DFT results

A Hg atom occupying a Sn lattice site in rutile SnO2 (space group P4_2/mnm, no. 136) (paramagnetic S = 1/2 center, net charge +1, roughly C2h geometry) was studied in r²SCAN on HSE06 geometries, where its net spin on all the Hg atoms equals 0.17 electrons, its net spin on all the O atoms equals 0.84 electrons and its net spin on all the Sn atoms equals -0.01 electrons.